{"formula": "LaLuV2O8", "sg": "I-4m2", "case": "biaxially strained by +0.5% in the (001) plane", "xc": "r2SCAN+rVV10", "elastic strain energy [meV atom⁻¹]": 0.515, "average in-plane stress (σ_xx + σ_yy)/2 (tensile > 0) [GPa]": 1.174}
{"formula": "tungstenite (WS2)", "sg": "P63/mmc", "case": "ε_[11-20] = +0.75%, uniaxial", "xc": "DFT-LDA", "elastic strain energy [meV atom⁻¹]": 0.674, "uniaxial normal stress (compression negative) [GPa]": 1.822}
{"formula": "stannite Ag2CdSnSe4", "case": "(110) biaxial strain, ε_∥ = +4.5%, ε_⊥ = 0", "xc": "PET-OMat-S (machine-learned potential)", "elastic strain energy [meV atom⁻¹]": 32.26, "average in-plane stress (σ_xx + σ_yy)/2 (tensile > 0) [GPa]": 3.567}
{"formula": "scheelite-type BaWO4", "case": "biaxially strained by -2% in the (001) plane", "xc": "DFT (PBEsol)", "elastic strain energy [meV atom⁻¹]": 4.788, "average in-plane stress (σ_xx + σ_yy)/2 (tensile > 0) [GPa]": -2.391}
{"formula": "10H-SiC", "sg": "P3m1", "case": "(10-10) biaxial strain, ε_∥ = +1%, ε_⊥ = 0", "xc": "MEAM (force field)", "elastic strain energy [meV atom⁻¹]": 3.552, "average in-plane stress (σ_xx + σ_yy)/2 (tensile > 0) [GPa]": 5.382}
{"formula": "MgZnCd2Te4", "sg": "Cm", "case": "biaxially strained by -1.5% in the (010) plane", "xc": "r2SCAN meta-GGA", "elastic strain energy [meV atom⁻¹]": 3.313, "average in-plane stress (σ_xx + σ_yy)/2 (tensile > 0) [GPa]": -1.071}
{"formula": "ScInAl2N4", "sg": "R-3m", "case": "(0001) biaxial strain, ε_∥ = -3.6%, ε_⊥ = 0", "xc": "PET-OMAD-S (machine-learned potential)", "elastic strain energy [meV atom⁻¹]": 50.52, "average in-plane stress (σ_xx + σ_yy)/2 (tensile > 0) [GPa]": -24.62}
{"formula": "PdIn", "sg": "Pm-3m", "case": "ε_[110] = +0.8%, uniaxial", "xc": "SevenNet-l3i5 (machine-learned potential)", "elastic strain energy [meV atom⁻¹]": -0.010, "uniaxial normal stress (compression negative) [GPa]": -0.045}
{"formula": "InGa6P7", "sg": "R3m", "case": "biaxially strained by +1% in the (0001) plane", "xc": "r2SCAN+rVV10", "elastic strain energy [meV atom⁻¹]": 2.489, "average in-plane stress (σ_xx + σ_yy)/2 (tensile > 0) [GPa]": 1.883}
{"formula": "Al2BP2As", "sg": "I-4m2", "case": "-1% uniaxial strain along [100]", "xc": "r2SCAN meta-GGA", "elastic strain energy [meV atom⁻¹]": 0.955, "uniaxial normal stress (compression negative) [GPa]": -1.677}
{"formula": "zinc-blende SiGe", "sg": "F-43m", "case": "+0.5% biaxial strain in the (111) plane", "xc": "GFN1-xTB (tight binding)", "elastic strain energy [meV atom⁻¹]": 0.533, "average in-plane stress (σ_xx + σ_yy)/2 (tensile > 0) [GPa]": 0.765}
{"formula": "YInGe2O7", "sg": "C2", "case": "+1% biaxial strain in the (001) plane", "xc": "PET-OMAD-S (machine-learned potential)", "elastic strain energy [meV atom⁻¹]": 1.386, "average in-plane stress (σ_xx + σ_yy)/2 (tensile > 0) [GPa]": 1.666}
{"formula": "Rb2HfIBr5", "sg": "I4mm", "case": "+2.25% shear strain between [110] and [001]", "xc": "vdW-DF3-opt1", "elastic strain energy [meV atom⁻¹]": 0.588, "stress in shear [GPa]": 0.250}
{"formula": "wurtzite CdS", "sg": "P63mc", "case": "+4.5% biaxial strain in the (0001) plane, other dimensions held", "xc": "DFT-LDA", "elastic strain energy [meV atom⁻¹]": 40.24, "average in-plane stress (σ_xx + σ_yy)/2 (tensile > 0) [GPa]": 5.655}
{"formula": "Cd4S3Te", "sg": "Cm", "case": "ε_[100] = -1.5%, uniaxial", "xc": "DFT-LDA", "elastic strain energy [meV atom⁻¹]": 0.867, "uniaxial normal stress (compression negative) [GPa]": -0.687}
{"formula": "delta-WN", "case": "(10-10) biaxial strain, ε_∥ = +2%, ε_⊥ = 0", "xc": "SevenNet-0 (machine-learned potential)", "elastic strain energy [meV atom⁻¹]": 22.04, "average in-plane stress (σ_xx + σ_yy)/2 (tensile > 0) [GPa]": 16.24}
{"formula": "InGa3As4", "sg": "Pmm2", "case": "biaxially strained by -1% in the (010) plane", "xc": "r2SCAN+D4", "elastic strain energy [meV atom⁻¹]": 2.237, "average in-plane stress (σ_xx + σ_yy)/2 (tensile > 0) [GPa]": -1.520}
{"formula": "wurtzite ZnTe", "sg": "P63mc", "case": "under +3.6% shear between [1-100] and [11-20]", "xc": "vdW-DF3-opt1", "elastic strain energy [meV atom⁻¹]": 2.598, "stress in shear [GPa]": 0.817}
{"formula": "RuB2", "sg": "Pmmn", "case": "+1% biaxial strain in the (100) plane, other dimensions held", "xc": "MACE-MPA-0 (machine-learned potential)", "elastic strain energy [meV atom⁻¹]": 4.218, "average in-plane stress (σ_xx + σ_yy)/2 (tensile > 0) [GPa]": 7.300}
{"formula": "chalcostibite CuSbS2", "sg": "Pnma", "case": "-2.4% biaxial strain in the (001) plane", "xc": "r2SCAN meta-GGA", "elastic strain energy [meV atom⁻¹]": 8.393, "average in-plane stress (σ_xx + σ_yy)/2 (tensile > 0) [GPa]": -2.744}
{"formula": "Sc2ZrIn", "sg": "P4/mmm", "case": "biaxially strained by -2% in the (001) plane", "xc": "mBEEF", "remark": "doubtful", "elastic strain energy [meV atom⁻¹]": 5.208}
{"formula": "zinc blende BP", "sg": "F-43m", "case": "ε_[110] = -1%, uniaxial", "xc": "GFN1-xTB (tight binding)", "elastic strain energy [meV atom⁻¹]": 1.240, "uniaxial normal stress (compression negative) [GPa]": -3.369}
{"formula": "SrTiO3", "sg": "R-3", "case": "biaxially strained by +3% in the (10-10) plane", "xc": "PET-OMAD-S+D3(BJ) (machine-learned potential)", "elastic strain energy [meV atom⁻¹]": 13.90, "average in-plane stress (σ_xx + σ_yy)/2 (tensile > 0) [GPa]": 5.726}
{"formula": "SiSn", "sg": "P63mc", "case": "biaxially strained by -1.5% in the (0001) plane", "xc": "DFT (PBEsol)", "elastic strain energy [meV atom⁻¹]": 5.665, "average in-plane stress (σ_xx + σ_yy)/2 (tensile > 0) [GPa]": -2.300}
{"formula": "AlB2-type NbB2", "case": "under +1.2% shear between [11-20] and [0001]", "xc": "MACE-MPA-0 (machine-learned potential)", "elastic strain energy [meV atom⁻¹]": 1.074, "stress in shear [GPa]": 3.006}
{"formula": "ZnN6", "sg": "C2", "case": "ε_[100] = +1%, uniaxial", "xc": "r2SCAN meta-GGA", "elastic strain energy [meV atom⁻¹]": 0.073, "uniaxial normal stress (compression negative) [GPa]": 0.173}
{"formula": "LiO", "sg": "P-6m2", "case": "under +3% shear between [0001] and [11-20]", "xc": "DFT-LDA", "elastic strain energy [meV atom⁻¹]": 0.412, "stress in shear [GPa]": 0.554}
{"formula": "hexagonal-diamond Ge", "case": "biaxially strained by +2.4% in the (11-20) plane", "xc": "GFN1-xTB (tight binding)", "elastic strain energy [meV atom⁻¹]": 11.21, "average in-plane stress (σ_xx + σ_yy)/2 (tensile > 0) [GPa]": 2.984}
{"formula": "MgCdSSe", "sg": "P3m1", "case": "-1.5% biaxial strain in the (0001) plane", "xc": "PET-OMAD-S (machine-learned potential)", "elastic strain energy [meV atom⁻¹]": 2.991, "average in-plane stress (σ_xx + σ_yy)/2 (tensile > 0) [GPa]": -1.284}
{"formula": "Ca3As2P", "sg": "P-62m", "case": "uniaxial strain ∥ [0001]: +1.5%, transverse dimensions constant", "xc": "r2SCAN meta-GGA", "elastic strain energy [meV atom⁻¹]": 1.873, "uniaxial normal stress (compression negative) [GPa]": 1.534}
{"formula": "Li2PbGeS4", "sg": "I-42m", "case": "ε_[001] = +2.4%, uniaxial", "xc": "r2SCAN meta-GGA", "elastic strain energy [meV atom⁻¹]": 1.017, "uniaxial normal stress (compression negative) [GPa]": 0.623}
{"formula": "Ta2Co", "sg": "I4/mcm", "case": "biaxially strained by -2% in the (110) plane", "xc": "DFT (PBEsol)", "elastic strain energy [meV atom⁻¹]": 12.88, "average in-plane stress (σ_xx + σ_yy)/2 (tensile > 0) [GPa]": -6.988}